DFT-r2SCAN predicts that NbPtSi (Pnma) has an E$_{form}$ of -0.86 eV atom⁻¹. DFT-r2SCAN gives Na$_2$Th$_5$(CN$_2$)$_2$N$_6$ (P$\bar{3}$m1, trigonal) an E$_{form}$ of -1.36 eV atom⁻¹. DFT-r2SCAN gives NaNbB2O6 (Cc) a mean atomic volume of 13.5 Å3/atom. DFT-r2SCAN gives PtPb (P6$_3$/mmc, hexagonal) a net magnetic moment μ of 0.00 Bohr magnetons per atom. DFT-r2SCAN predicts that BaSrO$_2$ (R$\bar{3}$m, rhombohedral) has a crystallographic density D$_x$ of 5.57 g/cm3, a decomposition energy (negative if stable) of 23 meV/atom and a cohesive energy of the solid of 5.22 eV atom⁻¹. In experiments on ReSi (P213), the density is 13.07 g/cm³ (FeSi type). DFT-r2SCAN predicts that B20 ReSi has a crystallographic density D$_x$ of 13.13 g/cm3, a decomposition energy (negative if stable) of 54 meV/atom, a cohesive energy of the solid of 6.31 eV atom⁻¹ and a N(E$_F$) of 0.62 per eV per atom. r²SCAN+rVV10 predicts that TiNF (P4/nmm) has a crystallographic density D$_x$ of 3.93 g/cm3, a decomposition energy (negative if stable) of 36 meV/atom and a cohesive energy of the solid of 6.07 eV atom⁻¹. learned potential, on a structure that it relaxed and DFT didn't gives the (001) surface of LaCo2As2 (I4/mmm) an E$_{ads}$(H) (MLIP relaxation and energy) of -0.33 eV, an E$_{ads}$(N) (MLIP relaxation and energy) of -0.18 eV and an E$_{ads}$(H) − E$_{ads}$(N) (MLIP relaxation and energies) of -0.14 eV. rev-vdW-DF2 gives Cs6PtTe (Amm2) a mean atomic volume of 60.7 Å3/atom. DFT-PBEsol predicts that a 2H-SiC voltage-blocking layer 10 µm thick with 2e16 cm-3 doping has a formation energy relative to the binaries of 0.6 meV/atom. DFT-HSE06 predicts that PbSb$_2$F$_{12}$ (P$\bar{1}$, triclinic) has a computed bandgap of 6.75 eV. DFT-r2SCAN gives ScMg$_2$ (P$\bar{3}$m1, trigonal) (remark: the magnetic order is undecided) a net magnetic moment μ of 0.18 Bohr magnetons per atom. DFT-PBE predicts that LaIr$_3$ (Pm$\bar{3}$m, cubic) has a net magnetic moment μ of 0.00 Bohr magnetons per atom. DFT-r2SCAN gives SrCu$_4$As$_2$ (R$\bar{3}$m, rhombohedral) a net magnetic moment μ of 0.00 Bohr magnetons per atom. r²SCAN+rVV10 gives the (001) surface of LaRh2Si2 (I4/mmm) (another cut) a surface formation energy of 1.67 J m-2. VASP (PBEsol) predicts that GaAs, doped with 10^16.1 cm⁻³ Be, grown at 750 °C with anion share 0.6 and 10^−1 bar of hydrogen, annealed at 400 °C has a common logarithm of the number of holes per cubic centimeter of 16.50, an acceptor ionization energy E$_A$ of 0.0202 eV and a thermodynamic supersaturation of -1.50 eV.